Compound & Space group & Case & Theory & Remark & Result \\
\hline
antipolar orthorhombic Pbca Hf$_{0.5}$Zr$_{0.5}$O$_{2}$ with a gallium cation fraction of 6.25% and a compensating oxygen-vacancy concentration of 1.56% of O sites & - & +3% biaxial strain relative to the polar phase's (001) plane, lowest-energy orientation for this phase, one Hf$_{15}$Zr$_{15}$Ga$_{2}$O$_{63}$ SQS cell & DFT-LDA & not checked against measurements & min(a$_{pc}$, b$_{pc}$, c$_{pc}$) 4.835 Å; intermediate axis length of the pseudocubic unit cell 5.135 Å; longest pseudocubic axis 5.341 Å \\
O vacancy with added 2 H near the interface of amorphous HfO2 on monolayer WSe2 & - & 2.0 Å deep in a-HfO$_{2}$, measured from interface 1 & r2SCAN+rVV10 & one site in one model; the passivant doesn't stay bonded at the defect; a nearby site is lower; a lower state of another sort isn't counted; an unsure charge correction; the same calculation in HSE06 missed its lab check & trap level E$_{t}$(+4/+2) measured from E$_{V}$ of the WSe$_{2}$ monolayer 0.31 eV \\
gas-phase protolysis Mo(CH2CHCH2)Cp(CO)2 + N2H4 → Mo(CH2CHCH2)(NH2NH)(CO)2 + CpH & - & - & ωB97X-D3(BJ) & - & length of the reacting Mo–C bond in the first reactant 2.29 Å; BO_Mayer(Mo–C) of the reacting bond in reactant 1 1.94; Mo Hirshfeld charge (first reactant) 0.38 e; d(H–N) of the reacting bond in the second reactant 1.02 Å; Mayer bond order (MBO) of the reactive H–N bond in the second reactant 0.99 \\
α-cristobalite SiO$_{2}$(101) surface with a single-silanol density of 4.9 nm⁻² & - & reaction O-H* + Mo(NtBu)2(NMe2)2 → O-Mo(NtBu)2(NMe2)* + HNMe2 (first ligand exchange), 1.63 nm² surface cell & RPBE//r2SCAN+rVV10 & r2SCAN+rVV10 missed its lab check on barriers; no saddle was found; the barrier from the intact adsorbed state is unknown & effective energy barrier including the desorption step (largest climb from any state to any later state) 0.54 eV \\
substitutional Al on the Hf site at the 90° head-to-tail (011) domain wall of orthorhombic Pca2_1 HfO$_{2}$ & - & twin operation (a,c,b) swapping the b and c axes, q = -1, defect position (0.5, 0.5, 0) in the non-polar parent cell, wall area per defect 74 Å² & r2SCAN+rVV10 & - & shortest bond distance around Al at the energetically preferred domain-wall site 1.83 Å; q$_{Bader}$(Al) at the most stable domain-wall site 2.59 e; minimum Al bond length in the lower-energy domain 1.91 Å; Q$_{B}$(Al), lower-energy domain 2.60 e \\
SiO$_{2}$ (amorphous, Si:OH = 6:1, model formula Si$_{36}$O$_{75}$H$_{6}$) & - & reaction Si-O + NH3 → Si-NH2 + H-O of one molecule with one Si-O bond, one bond chosen as representative, 1.62 Å long, coordination 4 O at the attacked Si and 2 Si at the leaving O, angle at that O 137° & rev-vdW-DF2 on r2SCAN+rVV10 geometries & barely checked against measurements; the glass is a bond-switching model; probably about 0.2 eV too low, to judge by coupled cluster on molecules & energy of the transition state with respect to the separated reactants (free molecule and glass) 1.43 eV; energy barrier relative to the most stable pre-reaction complex at the bond 1.52 eV \\
Al-doped InGaZnO$_{4}$ (R3m, 11.1% of Ga sites substituted, 1.4×10²¹ cm⁻³) & - & layered Ga/Zn ordering, periodically repeated neutral impurities, r2SCAN lattice of the pure host crystal, spin-orbit coupling not included & TASK on r2SCAN geometries & not checked against measurements & dopant-induced VB edge shift (host-core reference) -0.004 eV; spectral weight retained by the valence band edge 99 %; Al-projected weight of the valence-band edge 0.1 %; CBM shift upon doping, with host-core alignment 0.059 eV; spectral weight retained by the conduction band edge 100 %; atom-projected weight of Al at the conduction band edge E$_{C}$ 0.8 % \\
0.5 ML O(3-fold hollow)/Mo(110)-(2×1) & - & C atom (bonded to 2 H, C and S) of intact adsorbed HexSH, adsorbate coverage of 0.89 per nm² & RPBE ΔSCF on r2SCAN+rVV10 geometries & its lab check passed, but had no case like this; at best metastable, as a reacted form is lower & Fermi-referenced C 1s XPS binding energy calibrated to a single measured peak 285.14 eV \\
the reaction NH3* + Br* → NH2* + HBr* on Si-terminated hexagonal MoSi2(10-11) & - & - & harmonic transition-state theory on r2SCAN+rVV10//rev-vdW-DF2 & the same calculation in rev-vdW-DF2 missed its lab check on barriers & log10 of the reverse rate constant in s⁻¹ at 300 °C, per site at unit coverages 7.3 \\
the reaction CH3CH2CH2CH* → CH3CH2CH2C* + H* on Al-terminated Al3Ti(110) & - & - & r2SCAN+rVV10//rev-vdW-DF2 & the same calculation in rev-vdW-DF2 missed its lab check & E$_{TS}$ − E$_{IS}$, with the adsorbed reactant as initial state 0.55 eV \\
BaNi$_{2}$Ge$_{2}$ & I4/mmm & structure optimized with r2SCAN & r2SCAN+SOC + Boltzmann transport with a constant mean free path & the same calculation in r2SCAN missed its lab check; so anisotropic that a polycrystal's value can lie far from the mean & ordinary R$_{H}$ (B ∥ a, B → 0, 295 K) 1.95 ×10⁻¹⁰ m³/C; ordinary Hall coefficient R$_{0}$ in the low-field limit (T = 295 K, H ∥ c, negative for electrons) -0.014 ×10⁻¹⁰ m³/C; orientationally averaged weak-field ordinary Hall coefficient at 295 K 1.30 ×10⁻¹⁰ m³/C \\
amorphous indium gallium zinc oxide with an atomic ratio of In:Ga:Zn = 1:2:1 & - & In atom (neighbours O at 2.07, 2.12, 2.21, 2.23, 2.24 and 2.40 Å; nearest metal Ga at 3.03 Å; 2.66 Å from the defect) at interstitial H (charge +1; as a hydroxyl; nearest metals In at 2.7 Å, Ga at 2.9 Å, In at 2.9 Å, Ga at 3.2 Å and Ga at 3.3 Å) & r²SCAN & such values missed their lab check, which had only other elements; a learned potential made the glass; includes a lasting rearrangement of the glass; the sign means little, as η is near 1 & C_Q(¹¹⁵In) 173 MHz; electric field gradient asymmetry parameter 0.89 \\
reaction of the F⁻ anion with the silicon nitride model compound Si(OH)$_{2}$F-NHSiH$_{3}$ to break the Si–N bond under aqueous conditions & - & 3 extra explicit H2O, [etchant] = 1 M, associative pathway & LC-ωPBE-D3(BJ)/SMD//B3LYP-D4 & this method missed its lab check & Gibbs energy ΔG of the post-reactive complex relative to the reactants at infinite separation (25 °C) -14.1 kJ/mol \\
Ir(211): C$_{2}$H$_{2}$* → 2 CH* & - & - & harmonic transition-state theory on RPBE//rev-vdW-DF2 & - & base-10 logarithm of the forward reaction rate constant in s⁻¹ at 200 °C 2.3; base-10 logarithm of the forward reaction rate constant in s⁻¹ at 300 °C 4.2; base-10 logarithm of the forward reaction rate constant in s⁻¹ at 400 °C 5.6; log10 of the reverse rate constant in s⁻¹ at 300 °C, per site at unit coverages 0.5; base-10 logarithm of the reactive sticking coefficient at 300 °C 0.0 \\
the gas-phase abstraction WH2Cp2 + Cl → WHCp2 + HCl & - & - & ωB97X-D3(BJ) & - & length of the reacting W–H bond in the first reactant 1.70 Å; BO_Mayer(W–H) of the reacting bond in reactant 1 0.90; W Hirshfeld charge (first reactant) 0.17 e \\
a free-standing (111) film of 5 cation layers cut from cubic (fluorite, Fm-3m) CeO2 & - & with 1 H2O taken up on each face per 51 Å² cell & r2SCAN+rVV10 & not checked against measurements & energy relative to the bulk cubic (fluorite, Fm-3m) phase and free H2O at 0 K 265.0 meV per cation \\
an adlayer of CN on Ru/Si-terminated CsCl-type RuSi(110) & - & 0.97 nm² cell & rev-vdW-DF2 & not checked against measurements; lies above a mixture of thinner and denser layers in rev-vdW-DF2 & integral formation energy per adsorbate at 5.1 nm⁻² coverage, vs. CH$_{4}$(g), NH$_{3}$(g) and H$_{2}$(g) 2.80 eV \\
amorphous indium gallium zinc oxide with an atomic ratio of In:Ga:Zn = 1:1:2 & - & Zn atom (bonded to 4 O; 3.21 Å from the defect) at an O vacancy holding two H (charge +2; as one H on metal and a hydroxyl; the missing O was bonded to 3 In and 1 Zn; nearest metals Zn at 1.9 Å, In at 2.0 Å, In at 2.3 Å, In at 2.9 Å and Zn at 3.7 Å) & r²SCAN & not checked against measurements; a learned potential made the glass; without the cell's charged background, about 0.2 eV higher per unit of positive charge; with the core hole its sign may differ & initial-state zinc 1s core-electron binding energy minus its mean value in the film without defects -0.21 eV; ΔE$_{B}$(Zn 1s, initial state) with respect to the same site in the defect-free cell 0.20 eV \\
gaseous Sn(GeH3)Cl3 & - & name: trichloro(germyl)tin & binary-encounter-Bethe (BEB) theory on Hartree-Fock orbitals with an ωB97M-V threshold & not checked against measurements & Maxwell-averaged electron ionisation rate coefficient ⟨σv⟩ at T$_{e}$ = 2 eV 2.7e-16 m³/s; Maxwell-averaged electron ionisation rate coefficient ⟨σv⟩ at T$_{e}$ = 3 eV 2.8e-15 m³/s; Maxwell-averaged electron ionisation rate coefficient ⟨σv⟩ at T$_{e}$ = 5 eV 2.1e-14 m³/s; Maxwell-averaged electron ionisation rate coefficient ⟨σv⟩ at T$_{e}$ = 10 eV 1.2e-13 m³/s \\
gaseous BMeBr⁻ & - & anion of: bromo(methyl)boron & ωB97M-V//ωB97X-D3(BJ) & - & 2S+1 (ground state) 1 \\
an extra Ir atom in amorphous Si3N4 & - & charge -1, Fermi level at mid-gap, mean over cells' lowest sites & r²SCAN & not checked against measurements; a learned potential made the glass; the guest binds to a flaw of the glass in some cells; the glass settled further in some cells & heat of solution relative to bulk Ir 1.77 eV; E$_{sol}$ (ref. free Ir atom) -5.34 eV \\
Cl_Sc substitutional defect at the coincidence-site interface of Al$_{3}$Sc(111) and N-terminated WC-structured TaN(0001) & - & 0.87 nm² of interface per solute atom, surface cell ratio 1:4, relative rotation 0°, residual TaN strain -1.6% / -1.6% & GGA-PBEsol & the same calculation in r2SCAN missed its lab check; an idealized interface, with no sites tried inside the TaN; the conductor would break within itself first; the fracture surfaces are metastable & free-surface minus interface segregation energy per solute atom (Rice-Wang, negative = embrittling), with the solute on the Al$_{3}$Sc fracture surface -1.77 eV \\
reaction [Co(OH)(H$_{2}$O)$_{5}$]²⁺ ⇌ [Co(OH)$_{2}$(H$_{2}$O)$_{4}$]⁺ + H⁺ in aqueous solution & - & - & DLPNO-CCSD(T)/CBS//B3LYP-D4 plus ωB97M-V/SMD solvation with no outer waters and a literature proton hydration energy & the same calculation in ωB97M-V/SMD missed its lab check; the method's mean absolute error on like measurements is 4.4 log units; a large T1 diagnostic & ionisation constant pKa at 25 °C 0.4 \\
SiH2(NMe2)2 adsorbed on amorphous HfO2 with 6.7 OH per nm² & - & molecular adsorption, coverage 0.84 nm⁻² & r2SCAN+rVV10 & one small patch, and a learned potential made the glass & q$_{ads}$ (Bader, net) 0.02 e; vacuum level shift ΔE$_{vac}$ due to adsorption -0.20 eV \\